Task: estimate the PBE0-D4//rev-vdW-DF2 result for solid Cr(C6H5F)(CO)3 (C6H5F has SMILES Fc1ccccc1) (molecular solid crystallizing in P21/c, primitive cell containing 4 formula units) (remark: the same calculation in rev-vdW-DF2 missed its lab check on differences between like compounds).
Answer: electronic sublimation energy (no vibrational corrections) 96.1 kJ/mol, sublimation enthalpy ΔH_sub at 298 K 90.0 kJ/mol and D4 term of the sublimation energy excluding zero-point and thermal effects 81.5 kJ/mol

Q: What does r2SCAN-D4//rev-vdW-DF2 give for solid Hf(iPr-amd)2Cl2 (hypothetical P21/c molecular crystal with 8 formula units in the primitive cell, packing taken from the Zr analog) (remark: the same calculation in rev-vdW-DF2 missed its lab check on differences between like compounds)?
A: The electronic sublimation energy (no vibrational corrections) is 120.1 kJ/mol, the approximate solid-to-gas enthalpy change at 298 K (static energy change − 2RT) is 115.2 kJ/mol and the D4 term of the sublimation energy excluding zero-point and thermal effects is 77.7 kJ/mol.

Q: What does r2SCAN+rVV10//rev-vdW-DF2 give for solid Gd(bipy)(S2CNEt2)3 (molecular crystal, space group P21/c, 4 formula units per primitive cell) (remark: the same calculation in rev-vdW-DF2 missed its lab check on differences between like compounds)?
A: The electronic sublimation energy (no vibrational corrections) is 274.9 kJ/mol and the approximate solid-to-gas enthalpy change at 298 K (static energy change − 2RT) is 270.0 kJ/mol.

Task: estimate the r2SCAN-D4//rev-vdW-DF2 result for solid C4N4S4Si (SMILES S=C=N[Si](N=C=S)(N=C=S)N=C=S) (molecular solid crystallizing in I41/a, primitive cell containing 8 formula units) (remark: the same calculation in rev-vdW-DF2 missed its lab check on differences between like compounds).
Answer: electronic sublimation energy (no vibrational corrections) 107.6 kJ/mol, sublimation enthalpy ΔH_sub at 298 K 103.4 kJ/mol and D4 term of the sublimation energy excluding zero-point and thermal effects 64.2 kJ/mol

Task: estimate the PBE0-D4//rev-vdW-DF2 result for solid Fe(C7H4F6P)2 (molecular crystal, space group C2/c, 2 formula units per primitive cell) (remark: the same calculation in rev-vdW-DF2 missed its lab check on differences between like compounds).
Answer: electronic sublimation energy (no vibrational corrections) 99.1 kJ/mol, sublimation enthalpy ΔH_sub at 298 K 94.3 kJ/mol and D4 term of the sublimation energy excluding zero-point and thermal effects 109.7 kJ/mol

Q: What does PBE0-D4//rev-vdW-DF2 give for solid Co(C13H19N2)2 (C13H19N2 has SMILES CC(C)N=c1cccccc1[N-]C(C)C) (molecular solid crystallizing in P-1, primitive cell containing 2 formula units) (remark: the same calculation in rev-vdW-DF2 missed its lab check on differences between like compounds)?
A: The electronic sublimation energy (no vibrational corrections) is 139.4 kJ/mol, the approximate solid-to-gas enthalpy change at 298 K (static energy change − 2RT) is 134.4 kJ/mol and the D4 term of the sublimation energy excluding zero-point and thermal effects is 163.9 kJ/mol.

Task: estimate the r2SCAN+rVV10//rev-vdW-DF2 result for the sublimation 1/4 Li4(C4F9O)4(s) → LiC4F9O(g) (C4F9O has SMILES [O-]C(C(F)(F)F)(C(F)(F)F)C(F)(F)F) (molecular solid crystallizing in P21/c, primitive cell containing 4 formula units) (remark: the same calculation in rev-vdW-DF2 missed its lab check on differences between like compounds; the molecule's bonding changes as it leaves the crystal).
Answer: electronic sublimation energy (no vibrational corrections) 207.8 kJ/mol and approximate solid-to-gas enthalpy change at 298 K (static energy change − 2RT) 202.9 kJ/mol

Q: What does PBE0-D4//rev-vdW-DF2 give for the sublimation Al2(C5H10N)2(Me)4(s) → Al2(C5H10N)2(Me)4(g) (C5H10N has SMILES [NH-]C1CCCC1) (molecular crystal, space group P41212, 4 formula units per primitive cell) (remark: the same calculation in rev-vdW-DF2 missed its lab check on differences between like compounds)?
A: The electronic sublimation energy (no vibrational corrections) is 107.9 kJ/mol, the sublimation enthalpy ΔH_sub at 298 K is 104.8 kJ/mol and the D4 term of the sublimation energy excluding zero-point and thermal effects is 119.1 kJ/mol.

Q: What does r2SCAN-D4//rev-vdW-DF2 give for the sublimation 1/2 Mg2(NiPr2)2(tBu)2(s) → MgC10H23N(g) (molecular solid crystallizing in P21/c, primitive cell containing 4 formula units) (remark: the same calculation in rev-vdW-DF2 missed its lab check on differences between like compounds)?
A: The electronic sublimation energy (no vibrational corrections) is 173.9 kJ/mol and the approximate solid-to-gas enthalpy change at 298 K (static energy change − 2RT) is 169.0 kJ/mol.

Task: estimate the PBE0-D4//rev-vdW-DF2 result for solid Re(Et)O3 (molecular solid crystallizing in P21/c, primitive cell containing 4 formula units) (remark: the same calculation in rev-vdW-DF2 missed its lab check on differences between like compounds).
Answer: electronic sublimation energy (no vibrational corrections) 77.5 kJ/mol, sublimation enthalpy ΔH_sub at 298 K 73.2 kJ/mol and D4 term of the sublimation energy excluding zero-point and thermal effects 65.7 kJ/mol

Q: What does PBE0-D4//rev-vdW-DF2 give for solid Fe(C11H19Si)2 (C11H19Si has SMILES CC1(C)C=C[C-]([Si](C)(C)C)C=C1) (molecular solid crystallizing in P21/c, primitive cell containing 8 formula units) (remark: the same calculation in rev-vdW-DF2 missed its lab check on differences between like compounds)?
A: The electronic sublimation energy (no vibrational corrections) is 106.6 kJ/mol, the approximate solid-to-gas enthalpy change at 298 K (static energy change − 2RT) is 101.6 kJ/mol and the D4 term of the sublimation energy excluding zero-point and thermal effects is 131.8 kJ/mol.

Task: estimate the r2SCAN+rVV10//rev-vdW-DF2 result for solid Nb(C9H18N)4 (C9H18N has SMILES CC(C)(C)C(=[N-])C(C)(C)C) (molecular crystal, space group Pnna, 4 formula units per primitive cell) (remark: the same calculation in rev-vdW-DF2 missed its lab check on differences between like compounds).
Answer: electronic sublimation energy (no vibrational corrections) 179.1 kJ/mol and approximate solid-to-gas enthalpy change at 298 K (static energy change − 2RT) 174.2 kJ/mol

Task: estimate the rev-vdW-DF2 result for solid Y(ptac)3(bipy) (hypothetical P-1 molecular crystal with 2 formula units in the primitive cell, packing taken from the Er analog) (remark: this method missed its lab check on differences between like compounds; this functional's sublimation energies depend on the pseudopotentials).
Answer: electronic sublimation energy (no vibrational corrections) 208.7 kJ/mol, approximate solid-to-gas enthalpy change at 298 K (static energy change − 2RT) 203.8 kJ/mol, crystal dissociation energy into unrelaxed monomers 225.7 kJ/mol and molecular relaxation energy (gas-phase minimum minus isolated molecule at its crystal geometry) -16.9 kJ/mol

Task: estimate the PBE0-D4//rev-vdW-DF2 result for solid C6H18Cl2NSbSi2 (SMILES C[Si](C)(C)[N]([Sb]([Cl])[Cl])[Si](C)(C)C) (molecular solid crystallizing in P-1, primitive cell containing 4 formula units) (remark: the same calculation in rev-vdW-DF2 missed its lab check on differences between like compounds).
Answer: electronic sublimation energy (no vibrational corrections) 96.9 kJ/mol, approximate solid-to-gas enthalpy change at 298 K (static energy change − 2RT) 91.9 kJ/mol and D4 term of the sublimation energy excluding zero-point and thermal effects 103.4 kJ/mol

Task: estimate the r2SCAN+rVV10//rev-vdW-DF2 result for solid Fe(C9H14P)(C5H5) (C9H14P has SMILES CC(C)(C)[PH+]=C1C=CC=C1) (molecular crystal, P212121, Z = 4 (primitive cell)) (remark: the same calculation in rev-vdW-DF2 missed its lab check on differences between like compounds).
Answer: electronic sublimation energy (no vibrational corrections) 111.3 kJ/mol and sublimation enthalpy ΔH_sub at 298 K 106.2 kJ/mol

Task: estimate the rev-vdW-DF2 result for the sublimation Mg2(C10H18N2P)4(s) → Mg2(C10H18N2P)4(g) (C10H18N2P has SMILES CC(C)(C)c1n[n-]c(C(C)(C)C)p1) (type: molecular crystal, space group: P21/c, Z (primitive): 2, model: ordered (actual crystal disordered)) (remark: this method missed its lab check on differences between like compounds; this functional's sublimation energies depend on the pseudopotentials).
Answer: electronic sublimation energy (no vibrational corrections) 224.1 kJ/mol, approximate solid-to-gas enthalpy change at 298 K (static energy change − 2RT) 219.1 kJ/mol, crystal dissociation energy into unrelaxed monomers 232.5 kJ/mol and molecular relaxation energy (gas-phase minimum minus isolated molecule at its crystal geometry) -8.4 kJ/mol

Task: estimate the r2SCAN-D4//rev-vdW-DF2 result for solid Cu(C14H20O2)2 (C14H20O2 has SMILES CC(C)(C)C1=CC=C(C(C)(C)C)C(=O)C1=O) (molecular crystal, space group P21/c, 2 formula units per primitive cell) (remark: the same calculation in rev-vdW-DF2 missed its lab check on differences between like compounds).
Answer: electronic sublimation energy (no vibrational corrections) 152.6 kJ/mol, approximate solid-to-gas enthalpy change at 298 K (static energy change − 2RT) 147.7 kJ/mol and D4 term of the sublimation energy excluding zero-point and thermal effects 109.0 kJ/mol